Computed values

In2AlGaN4 (Pm) / DFT (PBEsol) (remark: doubtful: it includes the strain energy of another functional's geometry) / energy of mixing ΔE$_{mix}$ (reference states: InGaN$_2$ and InAlN$_2$, both in space group Pm) 0.678 meV/atom